Simulation summary

rev-vdW-DF2//r2SCAN+rVV10 gives the reaction C5H7N2* + H2O → IMe + OH* at a full inhibitor layer of 1,3-dimethylimidazol-2-ylidene (bound by IMe → C5H7N2* + ½ H2; 3.8 per nm²) on bare Ru(0001) surface (slab cell with a surface area of 1.57 nm²) (remark: r2SCAN+rVV10 missed its lab check on layers' densities and losses) an Ea from the adsorbed state of 1.38 eV, a ΔE‡ relative to the separated reactants of 0.93 eV, a reaction energy to the adsorbed products, relative to the separated reactants of 0.39 eV, an overall energy change of reaction from isolated reactants to isolated products of 1.93 eV, a ΔE, separated reactants → separated products, annealed surface of 1.29 eV and an energy of desorption of the volatile product of 1.54 eV.
HSE06-D3(BJ)//r2SCAN+rVV10 gives the reaction N-H* + MoO2Cl2 → N-MoO2Cl* + HCl at a full inhibitor layer of aniline (bound by aniline + NH2* → C6H6N* + NH3; 3.8 per nm²), less one molecule per cell, on aminated monoclinic HfO2(001), with 3.8 bridging NH2 and 3.8 bridging OH per nm² (1.06 nm² cell) (remark: not checked against measurements; an unconfirmed saddle; the slab has a lower form) a ΔE‡ relative to the separated reactants of -0.71 eV, an Ea from the adsorbed state of 0.96 eV and an inhibitor-induced shift in transition-state energy (inhibited minus uninhibited surface, each at its best site) of 0.20 eV.
rev-vdW-DF2//r2SCAN+rVV10 gives RuO4 adsorbed on a full inhibitor layer of butanoic acid (bound by nPrCOOH → C4H7O2* + ½ H2; 5.6 per nm²) on bare TiN(100) (1.78 nm² cell) (remark: not checked against measurements; its electronic state is in doubt; the adsorbed precursor is ionized, so this holds only at about one per cell) a molecular adsorption energy (negative if bound) of -0.98 eV.
ωB97M-V//r2SCAN+rVV10 gives (ethylcyclopentadienyl)(pyrrolyl)ruthenium adsorbed on a full inhibitor layer of (dimethylamino)trimethylsilane (bound by SiMe3(NMe2) + H* → SiC3H9* + C2H7N; 2.8 per nm²), less one molecule per cell, on amorphous SiO2 with 4.1 OH per nm² (1.45 nm² cell) (remark: not checked against measurements; one patch of a glass that a learned potential made; the slab has a lower form) a molecular adsorption energy (negative if bound) of -0.84 eV.